DFT results

Calculations on triclinic KCu2FeCl6 in P-1 with r²SCAN+U+rVV10 yield a minimum Cu–Cl interatomic distance of 2.23 Å, a minimum Fe–Cl interatomic distance of 2.38 Å and a minimum K–Cl interatomic distance of 3.21 Å.